{"compound": "Al3 Ru2", "space_group": "#139", "system": "Mn_Al, the lowest of the inequivalent sites", "method": "DFT (r2SCAN)", "Bader charge of Mn [e]": 0.71, "magnetic moment of Mn [μB]": 3.32, "relaxation volume [Å³]": 0.2, "shortest Mn-Ru distance [Å]": 2.64, "shortest Mn-Al distance [Å]": 2.77}
{"compound": "C1 Nb1", "space_group": "#225", "system": "Mn_Nb", "method": "DFT (r2SCAN)", "Bader charge of Mn [e]": 1.28, "magnetic moment of Mn [μB]": 3.47, "relaxation volume [Å³]": -2.0, "shortest Mn-C distance [Å]": 2.22}